Computed values

With r²SCAN, we obtain for CdZnGe2Bi4 (I-4) (-3% equibiaxial strain in (001)) a mean density of states in a window of roughly ±0.2 eV centred on E_F of 0.087 states/eV per atom, an E_strain of 10.03 meV atom⁻¹ and an average of the two in-plane principal stresses (tension taken as positive) of -1.669 GPa.

Calculations on YRuSi (P4/nmm) with PBEsol yield a K_0 of 113 GPa.

With HSE06+D3(BJ), we obtain for Zr2SiAsTe2 (P-4m2) (+1.5% biaxial strain in the (001) plane) (remark: doubtful: it relaxed to a cell whose proportions differ from the given one's by over 8%; without LO-TO splitting) a top zone-centre optical mode of 360 cm-1.

Calculations on Tl2SCl6 (Fm-3m) with PBEsol yield a minimum optical phonon frequency ω_min at the Γ point (imaginary modes negative) of 27.97 cm-1, a direction-averaged optical dielectric constant of 5.162, a static refractive index n(0) averaged over directions of 2.272 and a signed birefringence (n_ε − n_ω) of 0.000.

With HSE06, we obtain for MgInAlO4 (R3m) (+2% uniaxial strain parallel to [0001]) a computed bandgap energy of 4.2 eV.

With r²SCAN, we obtain for Zn2STe (I-42d) (remark: without LO-TO splitting) a top zone-centre optical mode of 297 cm-1.

Calculations on SrB2PtO6 (R-3) with HSE06 yield a computed bandgap energy of 4.0 eV.

With r²SCAN, we obtain for La2Ni3Ge (P-6m2) (+1% equibiaxial strain in (0001)) a lattice parameter a of 4.157 Å, a unit-cell edge length c of 8.133 Å, a crystal density of 7.184 g/cm³, a ⟨d_NN⟩ of 2.637 Å, a minimum distance from La to its nearest neighbors of 3.112 Å and a maximum distance from La to its first-shell neighbors of 3.180 Å.

Calculations on LiScTe2 (R-3m) with PBEsol yield a ΔE_f of -1.2 eV per atom.

Calculations on BaBeSbH (P3m1) with PET-OMat-S (machine-learned potential) (remark: without LO-TO splitting) yield a top zone-centre optical mode of 1501 cm-1.

Calculations on AcSCl (F-43m) (+1% equibiaxial strain in (111)) with r²SCAN+D4 (remark: without LO-TO splitting) yield a top zone-centre optical mode of 223 cm-1.

Calculations on YInS3 (Pnma) with PBEsol yield a V/N of 21 Å3/atom.